Computed values

| Compound | Case | Method | Remark | n-type Schottky barrier shift at the top interface with respect to the stoichiometric case [eV] |
|---|---|---|---|---|
| Ru/o-Hf0.5Zr0.5O2/Ru stack in short circuit ((111)-oriented Pca2_1 film, (0001)-oriented metal) | 6 cation planes thick, ordered alloy, hcp Ru strained to fit the film, abrupt single-domain model, polarization counted from cubic fluorite, with 1 O removed for each outermost cation at its top interface, polarized away from the top interface | RPBE on r2SCAN+rVV10 geometries | not checked against measurements | -0.23 |
| Mo/o-Hf0.5Zr0.5O2/Mo stack in short circuit ((001)-oriented Pca2_1 film, (110)-oriented metal) | 8 cation planes thick, ordered alloy, bcc Mo strained to fit the film, abrupt single-domain model, polarization counted from cubic fluorite, with W in place of all the outermost cations and 1 O added for each outermost cation at its top interface, polarized away from the top interface | LDA on r2SCAN+rVV10 geometries | not checked against measurements; the film became distorted at an interface | 0.57 |
| tetragonal-phase (P4mm) BaTiO3(001) with SrO-terminated SrRuO3(001) top and bottom contacts shorted together | 17 cation planes thick, ending in TiO2, cubic perovskite SrRuO3 strained to fit the film, abrupt single-domain model, with Hf in place of all the outermost cations at its top interface, polarized away from the top interface | LDA on r2SCAN+rVV10 geometries | not checked against measurements; a band edge may be pinned at the Fermi level | -0.10 |
| Pt(111)/wz-Al0.67Sc0.33N(0001)/Pt(111) heterostructure under short-circuit conditions | 8 cation planes thick, ordered alloy with zigzag chains of the rarer cation, fcc Pt strained to fit the film, abrupt single-domain model, with 2/3 N added for each outermost cation at its top interface, polarized away from the top interface | r2SCAN+rVV10 | not checked against measurements; an electrode reconstructed | 0.46 |
| ferroelectric t-PbTiO3(001) (P4mm) between (001)-oriented platinum plates with no voltage across them | 17 cation planes thick, ending in TiO2, fcc Pt strained to fit the film, abrupt single-domain model, with Sn in place of all the outermost cations at its top interface, polarized away from the top interface | PBEsol on r2SCAN+rVV10 geometries | not checked against measurements | 0.01 |
| Al(111)/wz-Al0.67Sc0.33N(0001)/Al(111) heterostructure under short-circuit conditions | 8 cation planes thick, ordered alloy with zigzag chains of the rarer cation, fcc Al strained to fit the film, abrupt single-domain model, with 1/3 N added for each outermost cation at its top interface, polarized away from the top interface | r2SCAN+rVV10 | not checked against measurements; an electrode reconstructed; an electrode reconstructed in the reference capacitor | -0.13 |
| W/o-Hf0.5Zr0.5O2/W stack in short circuit ((001)-oriented Pca2_1 film, (110)-oriented metal) | 8 cation planes thick, ordered alloy, bcc W strained to fit the film, abrupt single-domain model, polarization counted from cubic fluorite, with 1/2 O removed and 1/2 N added for each outermost cation at its top interface, polarized toward the top interface | PBEsol on r2SCAN+rVV10 geometries | not checked against measurements | -0.60 |
| tetragonal-phase (P4mm) PbTiO3(001) with SrO-terminated SrRuO3(001) top and bottom contacts shorted together | 17 cation planes thick, ending in TiO2, cubic perovskite SrRuO3 strained to fit the film, abrupt single-domain model, with Sn in place of all the outermost cations at its top interface, polarized toward the top interface | LDA on r2SCAN+rVV10 geometries | not checked against measurements; sensitive to spin; a band edge is near the Fermi level in r2SCAN+rVV10, so carriers may spill into the film; sensitive to spin in the reference capacitor; carriers spilled into the film in r2SCAN+rVV10, so barriers and fields reflect a pinned band edge, not the interface in the reference capacitor | -0.05 |
| a shorted capacitor of wurtzite Al0.67Sc0.33N (0001) between Ti-ended TiN(111) electrodes | 8 cation planes thick, ordered alloy with zigzag chains of the rarer cation, rock-salt TiN strained to fit the film, single domain, with 1/3 N added for each outermost cation at its top interface, polarized away from the top interface | RPBE on r2SCAN+rVV10 geometries | not checked against measurements; the electrode is strained by up to 5.6%; an interface reacted; carriers spilled into the film in r2SCAN+rVV10, so barriers and fields reflect a pinned band edge, not the interface | -1.02 |